## Sb6S3Se2Te4 (space group Cm)
LDA results
remark: doubtful: it includes the strain energy of another functional's geometry
heat of formation: -0.20 eV per atom